[HSE06] W2RuNi (No. 139): computed VBM–CBM gap = 0.00 eV
[PET-OMAD-S (machine-learned potential)] ordered CdSe0.2Te0.8 (No. 82) (remark: without LO-TO splitting): ω_max(Γ) = 174 cm⁻¹